{"compound": "monoclinic Ni13In9", "space_group": "C2/m", "method": "DFT-PBEsol", "calculated band gap [eV]": 0.00}